Simulation summary

| crystal | space group | case | theory | result |
|---|---|---|---|---|
| Ga₅BeMg₃ | P6̄2m, hexagonal | - | r2SCAN | decomposition energy (negative if stable) 58 meV/atom; electronic DOS g(EF) 0.24 per eV per atom |
| Mg₄CaSrN₄ | P3̄m1, trigonal | - | HSE06 | calculated lowest direct bandgap 3.08 eV; calculated band gap with SOC 3.07 eV; crystallographic density Dx 3.42 g/cm3; decomposition energy (negative if stable) 3 meV/atom |
| CrFe2 | P-3m1 | (21-31) surface | r2SCAN | E_vac − EF 3.9 eV |
| WNaN₂ | P6₃/mmc, hexagonal | - | r2SCAN | crystallographic density Dx 8.87 g/cm3; decomposition energy (negative if stable) 51 meV/atom; cohesive energy (E_coh) 5.19 eV atom⁻¹; electronic DOS g(EF) 0.35 per eV per atom |
| SnGaTa | P4/nmm, tetragonal | - | r2SCAN | cell volume per atom 19 Å³ per atom |
| chalcopyrite MgSiAs2 | I-42d | - | r2SCAN | crystallographic density Dx 3.59 g/cm3; decomposition energy (negative if stable) -21 meV/atom; cohesive energy (E_coh) 3.45 eV atom⁻¹ |
| CsGdO2 | P63/mmc | - | r2SCANh | calculated VBM–CBM gap 4.0 eV |
| SnTi₂O₆ | I4₁/amd, tetragonal | - | r2SCAN+rVV10 | E_f -2.8 eV atom⁻¹ |